crystal, symmetry, method, remark, result, measured
L10 AgPd, -, EAM (force field), -, Hill shear modulus 39.83 GPa; E_VRH 109.5 GPa; highest zone-center phonon frequency of the computed cell 197.4 1/cm; mixing energy relative to Ag and Pd in the Fm-3m structure 76.51 meV/atom; ν_VRH 0.374; longitudinal acoustic velocity (polycrystalline average) 4.181 km s⁻¹, -
MnCoNi₂, #47, PET-OMat-S (machine-learned potential), not the ground state, Hill shear modulus 70.70 GPa; E_VRH 184.4 GPa, -
SnGeSi₂O₈, #1, SevenNet-l3i5 (machine-learned potential), -, Hill shear modulus 21.53 GPa; E_VRH 40.96 GPa; highest zone-center phonon frequency of the computed cell 1125 1/cm; excess enthalpy over a mechanical mixture of P21 SnSiO₄ and P21 GeSiO₄ -0.682 meV/atom, -
KH2OBr2Cl, Pc, MACE-MPA-0 (machine-learned potential), -, Hill shear modulus 2.25 GPa; E_VRH 5.94 GPa; highest zone-center phonon frequency of the computed cell 3670 1/cm; ν_VRH 0.324; longitudinal acoustic velocity (polycrystalline average) 1.961 km s⁻¹; aggregate shear-wave velocity VS 1.002 km s⁻¹, -
Be₃Y₂As₄, #187, MACE-MPA-0 (machine-learned potential), -, Hill shear modulus 32.96 GPa; E_VRH 83.77 GPa; elastic modulus C11 117.8 GPa; elastic modulus C12 43.96 GPa; elastic modulus C13 29.06 GPa; elastic modulus C33 110.1 GPa, -
CoRhAg₂Cu₄, #129, PET-OMat-S (machine-learned potential), -, Hill shear modulus 39.49 GPa; E_VRH 107.9 GPa; elastic modulus C11 185.8 GPa; elastic modulus C12 93.42 GPa; elastic modulus C13 127.1 GPa; elastic modulus C33 144.0 GPa, -
In₃Al₃AsP₅, #8, PET-OMAD-S (machine-learned potential), -, Hill shear modulus 33.67 GPa; E_VRH 87.18 GPa; highest zone-center phonon frequency of the computed cell 432.3 1/cm; excess enthalpy over a mechanical mixture of Cm InAlAs₂ and Cm InAlP₂ 3.005 meV/atom; ν_VRH 0.294; empirical-model Hv 5.085 GPa, -
B1 ZnO, -, r2SCAN, -, Hill shear modulus 74.63 GPa; E_VRH 198.3 GPa; elastic modulus C11 262.0 GPa; elastic modulus C12 158.7 GPa; elastic modulus C44 95.49 GPa; ν_VRH 0.329, "ZnO (P63mc): shear modulus = 47 GPa, Young's modulus = 127 GPa (ceramic, 298 K, extrapolated to zero porosity); ZnO (hexagonal, P63mc): Poisson's ratio = 0.358 (polycrystal, 293 K)"
Co2AgCu, P4mm, MACE-MPA-0 (machine-learned potential), -, Hill shear modulus 45.91 GPa; E_VRH 122.5 GPa; elastic modulus C11 205.4 GPa; elastic modulus C12 63.94 GPa; elastic modulus C13 111.0 GPa; elastic modulus C33 130.7 GPa, -
Al₃Ga₃As₂Sb₄, #21, PET-OMat-S (machine-learned potential), -, Hill shear modulus 31.65 GPa; E_VRH 78.51 GPa; highest zone-center phonon frequency of the computed cell 318.7 1/cm; excess enthalpy over a mechanical mixture of I-4m2 Ga₃AsSb₂ and I-4m2 Al₃AsSb₂ 1.816 meV/atom; ν_VRH 0.240; empirical-model Hv 4.779 GPa, -
Ti₃Mo₃Co₇, #160, EAM (force field), -, Hill shear modulus 63.16 GPa; E_VRH 167.4 GPa; elastic modulus C11 272.4 GPa; elastic modulus C12 123.8 GPa; elastic modulus C13 100.3 GPa; elastic modulus C33 250.6 GPa, -
Pt₂Co₂Cu₁₁Ni, #139, EAM (force field), -, Hill shear modulus 58.31 GPa; E_VRH 155.3 GPa; highest zone-center phonon frequency of the computed cell 290.2 1/cm; excess enthalpy over a mechanical mixture of P4/mmm PtCoNi₆ and P4/mmm PtCoCu₆ 4.208 meV/atom; ν_VRH 0.331; longitudinal acoustic velocity (polycrystalline average) 4.520 km s⁻¹, -
AlInN₂, #115, PBEsol, -, Hill shear modulus 78.44 GPa; E_VRH 203.3 GPa; excess enthalpy over a mechanical mixture of F-43m AlN and F-43m InN 52.68 meV/atom; ν_VRH 0.296; longitudinal acoustic velocity (polycrystalline average) 7.000 km s⁻¹; aggregate shear-wave velocity VS 3.769 km s⁻¹, -
Ca₄SnPbO₈, #10, PBE, -, Hill shear modulus 56.72 GPa; E_VRH 145.2 GPa; highest zone-center phonon frequency of the computed cell 562.9 1/cm; excess enthalpy over a mechanical mixture of Pbam Ca₂PbO₄ and Pbam Ca₂SnO₄ 3.412 meV/atom; ν_VRH 0.280; longitudinal acoustic velocity (polycrystalline average) 5.953 km s⁻¹, -
GeSi₃O₈, #10, rigid-ion Morse (force field), -, Hill shear modulus 145.5 GPa; E_VRH 375.5 GPa, -
Y2InCu3O6, C2/m, SevenNet-0+D3(BJ) (machine-learned potential), -, Hill shear modulus 17.97 GPa; E_VRH 51.32 GPa; highest zone-center phonon frequency of the computed cell 684.7 1/cm; excess enthalpy over a mechanical mixture of R-3m YCuO₂ and R-3m InCuO₂ 17.48 meV/atom; ν_VRH 0.428; longitudinal acoustic velocity (polycrystalline average) 5.147 km s⁻¹, -